First-principles data

Calculations on AlCu (space group R-3m) with DFT (LDA) yield an average DOS within approximately ±0.2 eV of the Fermi level of 0.302 states/eV per atom and an average Fermi velocity of 9.914 10⁵ m/s.